- InB3P2As2 [Amm2]: TM E_f 0.22 eV/atom
- δ-Al3Ni2 [P-3m1], -1% uniaxial strain along [11-20]: HSE06 (remark: without LO-TO splitting) maximum zone-center phonon frequency (no LO-TO splitting) 377 cm-1
- Ca2AuSb [I4/mmm]: N12-SX theoretical Eg 0.23 eV
- BaAg5 [P6/mmm]: HSEsol+SOC electronic density of states near the Fermi level (within about 0.2 eV) 0.471 states/eV per atom